[r2SCAN+D3(BJ)] Na3NbSe4 (I-43m), neutral Na vacancy, 32-atom cell: theoretical widest band gap in the vicinity of the Fermi level = 1.595 eV, theoretical E_LUMO − E_HOMO = 0.000 eV